First-principles data

Compound & Functional & Intramolecular N–Si bond length of the adsorbed species [angstrom] & Intramolecular Si–Cl bond length of the adsorbed species [angstrom] \\
\hline
SiClN(C(CH3)(NCH(CH3)2))(CH(CH3)2) adsorbed on Ni/Si-terminated NiSi(010) (axes b < a < c) & rev-vdW-DF2 & 1.76 & 2.13 \\